Simulation summary

the intermediate in the aqueous cleavage of the Si-N bond of Si(CH3)(OH)2-NHSiH3 (a cluster model of SiCN) by HF with HCl, 3 further explicit waters, etchant at 1 mol/L, its parts already together, associative path; at this point: adduct; B3LYP-D4/C-PCM; d(Si–N) for the bond to the leaving group: 2.116 Å; length of the new Si-F bond: 1.702 Å; bond angle between the newly attached and departing groups: 175 degrees
non-crystalline In–Ga–Zn oxide with [In]:[Ga]:[Zn] = 4:1:1, O atom (bonded to 3 In; 2.47 Å from the defect) at an O vacancy (charge +2; the missing O was bonded to 3 In and 1 Ga; nearest metals Ga at 2.3 Å, In at 2.6 Å, In at 2.6 Å, In at 2.6 Å and Zn at 2.7 Å); HSE06 on r2SCAN geometries (remark: such values missed their lab check; a learned potential made the glass); oxygen-17 quadrupolar coupling C_Q: 5.25 MHz
niobium silicide (NbSi2) (space group P6222), Ge_i; RPBE on r2SCAN geometries (remark: not checked against measurements; it pushes an atom of Si off its site); solution energy of Ge relative to bulk Ge: 3.64 eV
Si-N bond cleavage in SiF3-N(SiH3)2 (silicon nitride cluster model) by CH3COOH in water, 3 extra explicit H2O, [etchant] = 1 M, associative pathway; ωB97M-V/SMD//B3LYP-D4 (remark: this method missed its lab check); G_rel of the 4th intermediate (adduct, 25 °C, separated reactants as reference): 1.7 kJ mol⁻¹; ΔG_TS5 vs. separate reactants (Si-N breaking, H transfer, 25 °C): 19.3 kJ mol⁻¹; Gibbs free energy change from the separated reactants to the product complex at 25 °C: -2.3 kJ mol⁻¹